Computed values

Crystal & Space group & Case & Functional & Result \\
\hline
Ca$_{2}$CuO$_{2}$Cl$_{2}$ (100) & I4/mmm & film thickness 9.6 Å & r²SCAN & mean distance to the nearest neighbour 2.294 Å; distance between the film's outermost nuclei 7.825 Å; shortest distance between two atoms 1.908 Å \\
Ca3Mg2Al7 & - & (100) film, about 14 Å thick (on the ordered crystal's own axes), with Sn for the outermost Al & PBEsol & mean distance to the nearest neighbour 2.889 Å \\
C54 RuAl$_{2}$ (001) & - & film thickness 8.8 Å & r²SCAN & mean distance to the nearest neighbour 2.557 Å; distance between the film's outermost nuclei 6.720 Å; shortest distance between two atoms 2.505 Å \\
kotulskite (PdTe) & - & (10$\bar{1}$0) facet, film thickness 10.8 Å & r²SCAN & mean distance to the nearest neighbour 2.759 Å; distance between the film's outermost nuclei 9.418 Å; shortest distance between two atoms 2.741 Å \\
Mg$_{3}$Y$_{2}$ (110) & P4/mmm & film thickness 5.3 Å & r²SCAN & mean distance to the nearest neighbour 3.191 Å; distance between the film's outermost nuclei 3.320 Å; shortest distance between two atoms 3.134 Å \\
YAg$_{8}$ (101) & I4/mmm & film thickness 7.6 Å & r²SCAN & mean distance to the nearest neighbour 2.808 Å; distance between the film's outermost nuclei 6.210 Å; shortest distance between two atoms 2.769 Å \\
ZrCoSi$_{3}$ (100) & Cmmm & film thickness 5.7 Å & r²SCAN & mean distance to the nearest neighbour 2.333 Å; distance between the film's outermost nuclei 4.071 Å; shortest distance between two atoms 2.153 Å \\
VWSi$_{4}$ (101) & P4/mmm & film thickness 8.8 Å & r²SCAN & mean distance to the nearest neighbour 2.516 Å; distance between the film's outermost nuclei 7.598 Å; shortest distance between two atoms 2.472 Å \\
Pd$_{2}$Te$_{3}$ (10$\bar{1}$1) & R$\bar{3}$m & film thickness 14.3 Å & r²SCAN & mean distance to the nearest neighbour 2.635 Å; distance between the film's outermost nuclei 13.37 Å; shortest distance between two atoms 2.593 Å \\
Ti$_{3}$Co$_{2}$Cu (110) & P4/mmm & film thickness 8.3 Å & PBEsol & mean distance to the nearest neighbour 2.445 Å; distance between the film's outermost nuclei 6.379 Å; shortest distance between two atoms 2.344 Å \\
Hf3NbC2Si2 & P3m1 & (11-20) surface, 6.4 Å film & r²SCAN & mean distance to the nearest neighbour 2.184 Å; distance between the film's outermost nuclei 4.933 Å; shortest distance between two atoms 2.028 Å \\
Nb$_{3}$SBr$_{7}$ & P3m1 & atomically thin sheet, 2 layers thick & r2SCAN+D3(BJ) & mean distance to the nearest neighbour 2.560 Å; height between the outermost atoms 9.807 Å; mean spacing of the layers 6.372 Å \\
VMo (001) & Fd$\bar{3}$m & film thickness 10.6 Å & r²SCAN & mean distance to the nearest neighbour 2.610 Å; distance between the film's outermost nuclei 9.126 Å; shortest distance between two atoms 2.566 Å \\
RuPdAs (110) & F$\bar{4}$3m & film thickness 8.1 Å & r²SCAN & mean distance to the nearest neighbour 2.436 Å; distance between the film's outermost nuclei 6.148 Å; shortest distance between two atoms 2.394 Å \\
Hf$_{3}$TiP$_{4}$ & - & (11$\bar{2}$0) thin film, roughly 7 Å in thickness, outermost P sites occupied by Sb & PBEsol & mean distance to the nearest neighbour 2.472 Å; height between the outermost atoms 6.876 Å; distance from a replaced site to the nearest atom of the rest of the film 2.698 Å \\
BaTiNiAs$_{2}$ (100) & I$\bar{4}$m2 & film thickness 12.0 Å & r²SCAN & mean distance to the nearest neighbour 2.601 Å; distance between the film's outermost nuclei 10.30 Å; shortest distance between two atoms 2.324 Å \\
Zr$_{6}$AlAs$_{2}$ (10$\bar{1}$0) & P$\bar{6}$2m & film thickness 19.0 Å & r²SCAN & mean distance to the nearest neighbour 2.786 Å; distance between the film's outermost nuclei 17.39 Å; shortest distance between two atoms 2.702 Å \\
In$_{2}$TiO$_{3}$ (100) & Pnma & film thickness 12.0 Å & r²SCAN & mean distance to the nearest neighbour 2.002 Å; distance between the film's outermost nuclei 12.49 Å; shortest distance between two atoms 1.791 Å \\
SnGeSe4 & P21/m & sheet, 1 layer & HSE06+D3 & mean distance to the nearest neighbour 2.581 Å; height between the outermost atoms 3.198 Å; lattice constant a 3.700 Å; lattice constant b 12.79 Å \\
SrMg$_{2}$Ir$_{2}$ (100) & I4/mmm & film thickness 10.9 Å & r²SCAN & mean distance to the nearest neighbour 2.649 Å; distance between the film's outermost nuclei 8.979 Å; shortest distance between two atoms 2.407 Å \\
Pb$_{4}$S$_{3}$Se (010) & Pmmn & film thickness 9.0 Å & HSE06 & mean distance to the nearest neighbour 2.848 Å; distance between the film's outermost nuclei 6.028 Å; shortest distance between two atoms 2.794 Å \\
InNiSb (110) & F$\bar{4}$3m & film thickness 10.9 Å & r²SCAN & mean distance to the nearest neighbour 2.618 Å; distance between the film's outermost nuclei 9.006 Å; shortest distance between two atoms 2.525 Å \\
Sm$_{2}$O$_{2}$S (10$\bar{1}$1) & P$\bar{3}$m1 & film thickness 5.9 Å & PBEsol & mean distance to the nearest neighbour 2.263 Å; distance between the film's outermost nuclei 4.683 Å; shortest distance between two atoms 2.106 Å \\
Y$_{4}$CSn$_{2}$ (100) & I4/mmm & film thickness 4.7 Å & r²SCAN & mean distance to the nearest neighbour 2.600 Å; distance between the film's outermost nuclei 3.153 Å; shortest distance between two atoms 2.324 Å \\